Simulation summary

EAM (force field) predicts that Ag2CuAl5 (Cmmm) (-1.5% biaxial strain in the (010) plane) has a volume per atom of 16.0 Å^3/atom.
BLYP gives Pt4CoAl5 (P4/mmm, No. 123) a magnetic moment of 0.07 μB/atom.
DFT-r2SCAN predicts that FeAlSn (I4mm) (on the lattice of FeAlGe) has an incompressibility of 268 GPa.
HISS gives PdNi3 (C2/m, No. 12) (in the ferromagnetic phase) a calculated E_g of 0.00 eV.
EAM (force field) gives Co4Ni3 (I4/mmm) a volume per atom of 11.0 Å^3/atom.
DFT-PBEsol predicts that Ta2Mn3Al (P4/mmm, No. 123) (biaxial ε_∥ = -1.2%, (110) plane) has an ε_zz (z normal to the (110) plane) of 0.989 %.
r²SCAN+rVV10 gives PtWS4 (R-3m, No. 166) an enthalpy of formation of -0.53 eV per atom.
PBEsol+DMFT predicts that rhombohedral double perovskite NiLa2MnO6 has a largest screened d-shell local moment in the paramagnetic phase of 2.963 Bohr magnetons and a maximum instantaneous local moment of a d shell of 3.149 Bohr magnetons.